Simulation summary

crystal & case & functional & result \\
\hline
cubic SrTiO3 & Hf replacing Ti (Hf_Ti), site fraction 1/7 & DFT (r2SCAN) & a 3.942 Å; ⟨d⟩ from the doped site to its 6 NNs 2.037 Å; change in average atomic volume 2.186 % \\
Fe & (001) film, approximately 7 Å thick, with Co on the outermost Fe sites & RPBE & magnetic moment 2.33 μB per atom \\